Calculated properties

formula  space group  case  theory  remark  result
trigonal Si₂CGe  P3m1  neutral germanium vacancy (site 1 of 3), vs. pure elements, 36 atoms/cell  PET-OMAD-S (machine-learned potential)  doubtful: the cell isn't fully relaxed  formation energy -0.25 eV
orthorhombic In₄Au  Ccce  (110)-oriented surface, slab thickness = 11.3 Å  DFT-r2SCAN  doubtful  density of states within about 0.2 eV of the Fermi level 0.354 states/eV per atom
BiSb3Se2Te4  Cm  sheet, 1 layer  PBE0@PBE  -  ionization energy 5.47 eV
trigonal BiSb₅Te₆  P3m1  selenium at the tellurium position (site 1 of 6), 1 out of 18  MACE-MPA-0+D3(BJ) (machine-learned potential)  -  substitution energy -0.17 eV
hexagonal MgS  P6₃mc  -  PBE+D3(BJ)  -  theoretical widest gap near the Fermi level 3.624 eV; theoretical gap between filled and empty levels 3.624 eV
monoclinic CaSb₂  P2₁/m  -  DFT-PBE  -  density of states within about 0.2 eV of the Fermi level 0.335 states/eV per atom
monoclinic PdPtSi₂  P2₁/m  (010)-oriented surface, slab thickness = 7.1 Å  DFT-r2SCAN  doubtful: it includes the strain energy of another functional's geometry  surface energy 1.57 J/m²
cubic In₄PN₃  P4̄3m  -  MACE-MPA-0 (machine-learned potential)  -  highest zone-centre vibration of the computed cell 472.5 cm⁻¹; energy of mixing from InP and InN in the F-43m structure 82.05 meV/atom